Calculated properties

hybrid DFT (HSE06) run on cubic AuBa2As (Fm-3m) finished: calculated band gap = 0.9 eV
hybrid DFT (HSE06) run on trigonal Ti2WTa2C5 (P3m1), same cell size and shape as Ta2WMo2C5 finished: calculated band gap = 0.0 eV